First-principles data

Compound, Space group, Case, Theory, Work function [eV]
YO(11-20) surface, R-3m, film thickness 10.7 Å, HISS+SOC, 2.60
ScAlN2, -, "(001) film, about 8 Å thick ({100} on the underlying cubic axes), with Y for the outermost Sc", optB86b-vdW, 2.31